Computed values

hybrid DFT (HSE06) gives a random alloy of CdxGe1−xTe (x = 0.629) [F-43m] (remark: The cell didn't keep the structure that is given, since its atoms moved up to 1.2 Å from their sites and it was strained by 14%, so its values are those of a distorted form) a computed band gap of 1.41 eV.
hybrid DFT (HSE06) predicts that a random alloy of MgGe0.25Si0.75As2 [I-42d] has a computed band gap of 1.83 eV.
DFT (r2SCAN) predicts that the rubidium silver sulfide RbAg3S2 [C2/m] has a computed band gap of 0.58 eV.
r²SCAN+rVV10 predicts that the strontium nickel rhodium germanide Sr2NiRhGe2 [Ibam] has a computed band gap of 0.00 eV.
hybrid DFT (HSE06) predicts that a random alloy of YxSc1−xVO4 (x = 0.25) [I41/a] has a computed band gap of 4.06 eV.
hybrid DFT (HSE06) gives a random alloy of AlxV1−xSb (x = 0.633) [F-43m] a computed band gap of 0.97 eV.
hybrid DFT (HSE06) gives a random alloy of HfxZr1−xO2 (x = 0.375) [Pbca] a computed band gap of 5.52 eV.
DFT (r2SCAN) predicts that the niobium molybdenum oxide Nb3MoO8 [Cm] has a computed band gap of 0.00 eV.
hybrid DFT (HSE06) gives a random alloy of Cu2ZnSi0.25Sn0.75S4 [Pmn21] a computed band gap of 1.47 eV.
hybrid DFT (HSE06) gives a random alloy of Gd2Ti0.25Sn1.75O7 [Fd-3m] a computed band gap of 4.67 eV.
hybrid DFT (HSE06) gives a random alloy of GexZn1−xSe (x = 0.625) [Pnma] (remark: The cell didn't keep the structure that is given, since its atoms moved up to 1.7 Å from their sites and it was strained by 10%, so its values are those of a distorted form; The semilocal gap was 0.05 eV narrower at other k-points than at the end members' valleys, so the gap is too wide by about that) a computed band gap of 1.56 eV.
r²SCAN+rVV10 gives LaHBrF [R-3m] a computed band gap of 4.13 eV.
DFT (r2SCAN) predicts that PdSeO4 [C2/c] has a computed band gap of 1.68 eV.
hybrid DFT (HSE06) predicts that a random alloy of ZnxCd1−xTiO3 (x = 0.25) [R-3] has a computed band gap of 4.74 eV.
DFT (r2SCAN) gives the copper zinc aluminum selenide CuZn2AlSe4 [I-42m] a computed band gap of 1.47 eV.
r²SCAN+rVV10 gives C13H12Br2N4OPb [P-1] a computed band gap of 2.29 eV.